Within r2SCAN+rVV10, wurtz-stannite SnCdAg2S4 is found to have an electron mass parallel to the c-axis of 0.14 m0, an effective mass of electrons along the crystallographic a axis of 0.15 m0 and a me*[010] of 0.16 m0.
Within r²SCAN, Os3Sn15O14 in Cm is found to have a me*[010] of 0.70 m0, a me* at 8° from the (100) plane normal of 1.0 m0 and an electron effective mass me* at 8° from c of 3.2 m0.
Mn2Ga4O9 in C2/c was studied in r2SCAN+U, where its me* at 25° from [101] equals 12 m0, its me*[010] equals 14 m0 and its electron effective mass along [10−1] equals 18 m0.
NpAuCsTe3 in Cmcm was studied in r2SCAN+rVV10, where its effective mass of electrons along the crystallographic a axis equals 2.7 m0, its electron mass parallel to the c-axis equals 5.6 m0 and its me*[010] equals 11 m0.
Rb3LaSm2Te6 in C2/m was studied in r2SCAN+rVV10, where its me*[010] equals 0.46 m0, its effective mass of electrons along the crystallographic a axis equals 0.47 m0 and its electron effective mass perpendicular to the ab plane equals 0.71 m0.
Sr3DyRhO6 in R-3c was studied in r²SCAN, where its electron mass m* in the basal (ab) plane equals 6.0 m0 and its electron mass parallel to the c-axis equals 3.9 m0.
CuCs2Br7 in I4/mmm was studied in r2SCAN+rVV10, where its electron mass m* in the basal (ab) plane equals 0.20 m0.
C6H2O2Cl4·3H2O in P-1 was studied in r2SCAN+rVV10, where its effective mass of electrons at an angle of 3° to the crystallographic b axis equals 0.47 m0, its electron m* at 5° relative to the a–b plane normal equals 2.6 m0 and its electron effective mass at 5° from the a axis equals 8.7 m0.
C10H8Dy2N4O14S in C2/c was studied in r2SCAN+rVV10, where its me*[010] equals 4.1 m0, its electron effective mass me* at 9° from c equals 6.3 m0 and its me* at 9° from the (100) plane normal equals 24 m0.
Within r2SCAN+rVV10, C15H8FNO2 in P-1 is found to have an effective mass of electrons at an angle of 17° to the crystallographic b axis of 2.2 m0, a me* at 16° from the (100) plane normal of 5.2 m0 and an electron m* at 10° relative to the a–b plane normal of 17 m0.
La3TiO6 in Cmc21 was studied in r2SCAN+U, where its effective mass of electrons along the crystallographic a axis equals 1.2 m0, its me*[010] equals 2.4 m0 and its electron mass parallel to the c-axis equals 3.9 m0.
Within r2SCAN+rVV10, PaNd3K3S8 in R-3m is found to have an electron mass m* in the basal (ab) plane of 0.78 m0 and an electron mass parallel to the c-axis of 1.0 m0.
PuSrO4 in C2/m was studied in r²SCAN, where its electron m* at 6° relative to the a–b plane normal equals 3.8 m0, its me*[010] equals 5.2 m0 and its electron effective mass at 6° from the a axis equals 32 m0.
TlCd(NO2)3 in R3 was studied in r²SCAN, where its electron mass m* in the basal (ab) plane equals 3.1 m0 and its electron mass parallel to the c-axis equals 4.0 m0.
Within r²SCAN, IrAuS2 in P2/c is found to have a me* at 8° from [10−1] of 0.20 m0, a me* at 3° from [101] of 0.37 m0 and a me*[010] of 0.56 m0.
Fe2BaSe4 in I4/m was studied in r²SCAN, where its electron mass m* in the basal (ab) plane equals 2.1 m0 and its electron mass parallel to the c-axis equals 3.0 m0.
Within r2SCAN+rVV10, C32H28Br2N8O2 in P-1 is found to have a me* at 4° from [101] of 2.8 m0 and a me* at 24° from [10−1] of 4.5 m0.
C20H20F4N8O10 in P-1 was studied in r2SCAN+rVV10, where its electron effective mass me* at 4° from c equals 2.3 m0, its effective mass of electrons (10° from the normal to the a–c plane) equals 10 m0 and its electron effective mass at 12° from the a axis equals 21 m0.
Sn3NiF9 in Cc was studied in r2SCAN+U, where its electron mass parallel to the c-axis equals 0.71 m0, its electron effective mass perpendicular to the bc plane equals 3.7 m0 and its me*[010] equals 6.3 m0.
C14H14N2O3 in P-1 was studied in r2SCAN+rVV10, where its me* at 5° from [110] equals 1.4 m0 and its me* at 25° from [1−10] equals 22 m0.
Ta6ScCl18 in R-3 was studied in r²SCAN, where its electron mass m* in the basal (ab) plane equals 37 m0 and its electron mass parallel to the c-axis equals 9.1 m0.
PbCs2GeO4 in Pmmn was studied in r²SCAN, where its me*[010] equals 0.90 m0, its effective mass of electrons along the crystallographic a axis equals 1.6 m0 and its electron mass parallel to the c-axis equals 2.0 m0.
Within r²SCAN, Ce2N2Se in P63/mmc is found to have an electron mass m* in the basal (ab) plane of 5.2 m0 and an electron mass parallel to the c-axis of 3.6 m0.
Within r²SCAN, Cr2HoNaO8 in I-4m2 is found to have an electron mass m* in the basal (ab) plane of 1.3 m0 and an electron mass parallel to the c-axis of 1.2 m0.